Ge2SiO6 (Pmc21) by r²SCAN+rVV10 => density 4.74 g/cm³, cohesive energy 5.50 eV/atom
hexagonal Be2Ni3Zr (P6/mmm) by DFT (r2SCAN) => density 6.93 g/cm³, energy above competing phases 10 meV/atom, cohesive energy 4.99 eV/atom, states at Fermi level 0.46 per eV per atom
tetragonal Ir2SmGe2 (P4/nmm) by DFT (r2SCAN) => density 12.51 g/cm³, energy above competing phases -51 meV/atom, states at Fermi level 0.47 per eV per atom
rhombohedral SnPb4Se5 (R-3m) by r²SCAN+rVV10 => density 7.81 g/cm³, energy above competing phases 10 meV/atom, cohesive energy 3.56 eV/atom
L11 silver antimony ditelluride by DFT (r2SCAN) => density 7.09 g/cm³, energy above competing phases 17 meV/atom, cohesive energy 2.59 eV/atom, states at Fermi level 0.222 per eV per atom; vs measured: AgSbTe2 (Fm-3m): density 7.12 g/cm³ (composition may be Ag19Sb29Te52)
monoclinic EuB2O2S2 (C2/c) by DFT (r2SCAN) => density 3.74 g/cm³, energy above competing phases 62 meV/atom, cohesive energy 5.72 eV/atom
tetragonal CuGdLiI5 (I-4) by DFT (r2SCAN) => density 4.93 g/cm³, energy above competing phases 66 meV/atom, cohesive energy 3.12 eV/atom
orthorhombic Pb3Cd3La2 (Pmmm) by DFT-PBE => density 8.99 g/cm³, energy above competing phases -15 meV/atom, cohesive energy 2.85 eV/atom, states at Fermi level 0.54 per eV per atom
cubic PdTlF3 (Pm-3m) by DFT (r2SCAN) => density 7.68 g/cm³, energy above competing phases -44 meV/atom, cohesive energy 3.44 eV/atom; vs measured: density 7.67 g/cm³ (perovskite, X-ray)
monoclinic TiHfF8 (C2/c) by r²SCAN+rVV10 => density 5.14 g/cm³, energy above competing phases 55 meV/atom, cohesive energy 5.70 eV/atom
hexagonal Ni3CoAs4 (P6_3/mmc) by DFT (r2SCAN) => density 7.96 g/cm³, cohesive energy 4.03 eV/atom, states at Fermi level 0.49 per eV per atom
trigonal Th2Y3P4 (P-3m1) by r²SCAN+rVV10 => density 6.33 g/cm³, cohesive energy 6.01 eV/atom, states at Fermi level 0.296 per eV per atom
cubic SnNi4Lu (F-43m) by DFT (r2SCAN) => density 10.56 g/cm³, energy above competing phases 7 meV/atom, cohesive energy 4.73 eV/atom, states at Fermi level 0.69 per eV per atom
Ta4Mo7B8 (Immm), no spin by DFT-PBE => density 11.11 g/cm³, cohesive energy 7.23 eV/atom, states at Fermi level 0.36 per eV per atom
tetragonal MnCoTl2Cl6 (P4/mmm) by r²SCAN+U+rVV10 => density 5.11 g/cm³, energy above competing phases 18 meV/atom
cubic CdRh2Fe (Fm-3m) by DFT (r2SCAN) => density 10.51 g/cm³, energy above competing phases 91 meV/atom, cohesive energy 4.30 eV/atom, states at Fermi level 0.34 per eV per atom
tetragonal Mo3BaO3N2 (P-4m2) by DFT (r2SCAN) => density 7.42 g/cm³, cohesive energy 5.77 eV/atom, states at Fermi level 0.29 per eV per atom
rhombohedral HfNa2TeO6 (R-3) by r²SCAN+rVV10 => density 6.32 g/cm³, cohesive energy 5.17 eV/atom
orthorhombic V2TiH6 (Immm) by DFT (r2SCAN) => density 4.27 g/cm³, energy above competing phases 12 meV/atom, cohesive energy 3.47 eV/atom, states at Fermi level 0.43 per eV per atom
tetragonal KAgF4 (potassium tetrafluoroargentate) (P4/mmm) by DFT-PBE => density 3.05 g/cm³, energy above competing phases 59 meV/atom, cohesive energy 3.05 eV/atom; vs measured: KAgF4 (KBrF4 type, I4/mcm): density 3.81 g/cm³ (powder, X-ray density)
Ca2Au2Pb (P4/mbm) by DFT (r2SCAN) => density 9.09 g/cm³, energy above competing phases -28 meV/atom, cohesive energy 3.53 eV/atom, states at Fermi level 0.37 per eV per atom
orthorhombic Re2WB (Cmcm) by DFT-PBE => density 18.43 g/cm³, energy above competing phases -30 meV/atom, cohesive energy 7.82 eV/atom, states at Fermi level 0.44 per eV per atom
rhombohedral UThP2 (R-3m) by DFT-PBE => density 9.43 g/cm³, energy above competing phases 3 meV/atom, cohesive energy 6.16 eV/atom, states at Fermi level 1.04 per eV per atom
monoclinic CoK2Br4 (P2_1/m) by DFT (r2SCAN) => density 3.25 g/cm³, energy above competing phases -19 meV/atom, cohesive energy 3.11 eV/atom
RhF4 (Fdd2) by DFT (r2SCAN) => density 4.73 g/cm³, cohesive energy 3.44 eV/atom
Lu2Mg2Co15 (P-3m1) by DFT (r2SCAN) => density 8.48 g/cm³, energy above competing phases 93 meV/atom, cohesive energy 4.36 eV/atom, states at Fermi level 0.81 per eV per atom
trigonal Sc2O2Se (P-3m1) by DFT (r2SCAN) => density 4.66 g/cm³, energy above competing phases 11 meV/atom
MnFeW2O8 (P2/c) by r²SCAN+U => density 7.34 g/cm³, energy above competing phases 0 meV/atom; vs measured: density 7.37 g/cm³ (wolframite, synthetic)
tetragonal PaCl4F (I4/m) by r²SCAN+rVV10 => density 3.91 g/cm³, energy above competing phases 17 meV/atom, cohesive energy 4.68 eV/atom
wolframite-type MgMoO4 (P2/c) by DFT (r2SCAN) => density 4.69 g/cm³, energy above competing phases 6 meV/atom, cohesive energy 5.60 eV/atom
hexagonal Bi3Gd5 (P6_3/mcm) by r²SCAN+rVV10 => density 9.86 g/cm³, states at Fermi level 0.47 per eV per atom
monoclinic RhCsF7 (C2/m) by DFT (r2SCAN) => density 3.80 g/cm³, energy above competing phases 67 meV/atom, cohesive energy 3.16 eV/atom